DFT results

Calculations on KSr2PuO6 (potassium strontium plutonium oxide) [P21/c] with r2SCAN yield a Pu-projected spin moment magnitude from a calculation with spin-orbit coupling of 1.07 μ_B and a total spin magnetic moment with spin-orbit coupling of 0.97 μB per formula unit.

With r2SCAN, we obtain for the Y-Mg-Al compound Y3MgAl [Cmcm] a n(Y 4d) per atom summed over filled states of 2.2, an Y 4d-band center vs. EF (occupied states) of -1.26 eV, a n(Al 3p) per atom summed over filled states of 2.7 and an Al 3p-band center vs. EF (occupied states) of -1.70 eV.

With r2SCAN+rVV10, we obtain for C16H18N2S2 [P21/c] an unsigned quadrupole coupling constant (QCC) of S of 26.6 MHz and a S NQR frequency ν_NQR (highest line) of 13.8 MHz.

Calculations on Ti6CoP2 (titanium cobalt phosphide) [P-62m] with r2SCAN yield a titanium 3d density of states at the Fermi energy per eV per titanium atom of 0.72, a cobalt 3d density of states at the Fermi energy per eV per cobalt atom of 0.52 and a phosphorus 3p density of states at the Fermi energy per eV per phosphorus atom of 0.039.